When TiMo [Cmmm, #65] is calculated with r2SCAN, the states at the Fermi level is 1.13 per eV per atom.

We ran r2SCAN on CaZrPt2As2 [P63/mmc] and found that its states at the Fermi level is 0.38 per eV per atom.

We ran r2SCAN on Ti5Pd4Cu [Pmmm] and found that its states at the Fermi level is 0.78 per eV per atom.

When Cu₇Ag [Cmmm, #65] is calculated with r2SCAN, the states at the Fermi level is 0.28 per eV per atom.